* Hf(C2H4NO2)(OH)(H2O)4²⁺ (aq), pentagonal bipyramidal, singlet, ligand bound by 1 O on N and 1 carbonyl O, protonated at amide N; ligand, in any protonation state: acetohydroxamate: ωB97M-V/SMD//B3LYP-D4 with no outer waters Wiberg bond order from Hf to the ligand's O on N 0.61, bond order (Wiberg) between Hf and the ligand carbonyl O 0.49, Wiberg bond order of the Hf–hydroxide bond 1.05, lowest Hf–OH2 Wiberg bond index 0.34, WBI_max(Hf–OH₂) 0.39
* Mo(HCl)(NH)* → Mo(NH)* + HCl* on the Mo/N-terminated β-Mo2N(001) surface: optB88-vdW//rev-vdW-DF2 (remark: this method puts whole depositions too far uphill; the program warned about an electronic state) reaction energy relative to isolated adsorbed species, without coadsorbate interactions 0.15 eV
* baddeleyite (ZrO2), Al incorporated on the Zr sublattice adjacent to Ge incorporated on the Zr sublattice, charge 0, spin 1/2, about C1 symmetry, nucleus: O with 1 Al at 1.88 Å and 2 Zr at 2.02 to 2.15 Å, 2.61 Å from the atom with the most spin: PBEsol on HSE06 geometries (remark: a lower, rearranged state exists) isotropic ¹⁷O HFCC -1.09 MHz, A_dip(¹⁷O) (A∥ = A_iso + 2A_dip) -4.53 MHz, ¹⁷O CQ -0.66 MHz, net unpaired spin inside the atomic Voronoi polyhedron 0.027 electrons
* B-decorated Σ5(001) twist GB in fcc-Cu, 1.56 solutes per nm² of boundary: RPBE (remark: the same calculation in r2SCAN missed its lab check) impurity segregation energy at its preferred segregation site, relative to its preferred site in bulk copper (negative if bound) -1.28 eV
* ZB GaAs, O incorporated on the As sublattice adjacent to an interstitial H atom, charge +1, spin 1/2, about Cs symmetry, nucleus: Ga with 1 H at 2.26 Å and 3 As at 2.43 to 2.45 Å, with the most spin: hybrid DFT (HSE06) (remark: this charge is never the stable one; the isotropic part lacks core polarization) ⁶⁹Ga isotropic hyperfine coupling 916 MHz, Ga-69 dipolar hyperfine constant A_dip (A∥ = A_iso + 2A_dip) 96.7 MHz
* amorphous AlF3, reaction Al* + 3 F* + pyridine(g) → Al vacancy + AlF3(py)(g) (py = pyridine) at a top Al atom (originally bonded to 5 F), in-plane supercell area: 1.39 nm2: ωB97M-V//r2SCAN+rVV10 (remark: not checked against measurements; one site of one small amorphous model) overall energy of reaction per atom etched 2.27 eV
* Si diffusion along the coincidence interface of Rh(111) with bcc Ta(110), CSL-type match of 6:5 surface cells, in-plane rotation 19.5°, Ta strain -0.4% and -2.4%: RPBE (remark: the same calculation in r2SCAN missed its lab check; an idealized interface) energy of substitutional Si above the most favourable Si configuration there 0.00 eV
* abstraction reaction CH3 + Hf(N(CH3)2)4 → Hf(CH3NCH2)(N(CH3)2)3 + CH4 (gas phase): ωB97X-D3(BJ) activation entropy at 298 K and 1 bar relative to the separated reactants on the doublet surface -126.9 J/(mol K), ΔE_ZPE (doublet TS minus separated reactants) -2.0 kJ/mol